First-principles data

* monoclinic ReCr5 (P2/m, monoclinic): PET-OMat-S (machine-learned potential) largest normal-mode wavenumber at the simulation cell's Brillouin-zone center 315.4 1/cm
* orthorhombic Ti4Zr4Bi3Sb (Amm2, orthorhombic): PET-OMat-S (machine-learned potential) largest normal-mode wavenumber at the simulation cell's Brillouin-zone center 228.4 1/cm